First-principles data

Compound & Symmetry & Functional & Remark & Bulk modulus [GPa] \\
\hline
LaZn$_{3}$Si & I4mm & DFT-PBEsol & - & 89 \\
LaAg2Ga2 & I4/mmm & SevenNet-l3i5 (machine-learned potential) & doubtful: it relaxed to a cell whose proportions differ from the given one's by over 8% & 72 \\
TiRuWN3 & P-6 & MACE-MPA-0 (machine-learned potential) & - & 279 \\
CaMgPt2Al & I-4m2 & PET-OMAD-S (machine-learned potential) & - & 93 \\
Hg$_{2}$Zn$_{2}$STe$_{2}$Se & Pm & PET-OMAD-S (machine-learned potential) & - & 50 \\
TlGa3Al2Sb6 & P3m1 & SevenNet-0 (machine-learned potential) & - & 42 \\
FeGa$_{2}$ & Fm$\bar{3}$m & DFT (LDA) & not the ground state; doubtful & 140 \\
BaYIn2 & P4/mmm & DFT-PBEsol & - & 41 \\
ScZn$_{3}$InO$_{6}$ & R3m & DFT-PBEsol & - & 148 \\
MgCdHg$_{3}$Se$_{5}$ & R3m & PET-OMat-S (machine-learned potential) & - & 43 \\
Hg$_{2}$Zn$_{2}$SeTe$_{3}$ & P$\bar{4}$m2 & MACE-MPA-0 (machine-learned potential) & - & 41 \\
Rb$_{2}$TeBr$_{4}$I$_{2}$ & I4/m & DFT-HSE06 & - & 7 \\
PdSnTe & F$\bar{4}$3m & DFT-HSE06 & - & 77 \\
In5GaP6 & P3m1 & PET-MAD-S 1.6 (machine-learned potential) & - & 67 \\
FrAsN$_{2}$ & Fd$\bar{3}$m & LDA+SOC & - & 122 \\
RbNaMgO$_{2}$ & C2/c & DFT-PBEsol & - & 54 \\
Cu$_{2}$PbGe$_{3}$As$_{6}$ & P1 & MACE-MPA-0 (machine-learned potential) & - & 54 \\
Pd$_{3}$PtAg$_{2}$S$_{6}$ & P$\bar{3}$m1 & DFT-PBEsol & - & 73 \\
Tl$_{2}$H$_{2}$TeSe & P$\bar{1}$ & rVV10 & doubtful: it relaxed to a cell whose proportions differ from the given one's by over 8% & 10 \\
In$_{2}$SSe$_{2}$ & R$\bar{3}$m & optB86b-vdW & - & 38 \\
AlPS$_{2}$Se$_{2}$ & P1 & DFT-PBEsol & - & 23 \\
Pb$_{2}$SrS$_{3}$ & P$\bar{3}$m1 & DFT-PBEsol & - & 58 \\
LiZrIrSi & F$\bar{4}$3m & DFT-PBEsol & - & 172 \\
TaAgNi$_{2}$ & I4/mmm & DFT-PBEsol & - & 213 \\
Ga$_{3}$AlPBi$_{3}$ & Pmm2 & PET-MAD-S 1.6 (machine-learned potential) & - & 48 \\
Cs$_{2}$NaP & P6$_{3}$/mmc & SevenNet-l3i5 (machine-learned potential) & - & 16 \\
InGa$_{3}$P$_{2}$Sb$_{2}$ & P$\bar{4}$m2 & PET-MAD-S 1.6 (machine-learned potential) & - & 59 \\
TaZr$_{3}$Ti$_{2}$N$_{6}$ & P$\bar{3}$m1 & DFT-PBEsol & - & 287 \\
La2RuC & Immm & DFT-PBEsol & - & 46 \\
Bi$_{2}$S$_{2}$Se & R$\bar{3}$m & rVV10 & - & 38 \\
LaPdZnGe$_{2}$ & I$\bar{4}$m2 & BEEF-vdW & - & 85 \\
BaSrZnAs$_{2}$ & Cmc2$_{1}$ & DFT-PBEsol & - & 44 \\